DFT results

Cr3Ta4 (P6/mmm, No. 191), +3.6% [0001] uniaxial strain | DFT (r2SCAN) | cell volume per atom: 15.6 A^3/atom
Na2O4W (I-42m, No. 121) | hybrid DFT (HSE06) | ΔE_f: -2.12 eV per atom; vs experiment: Na2O4W (Fd-3m): formation enthalpy = -2.293 eV/atom (298 K)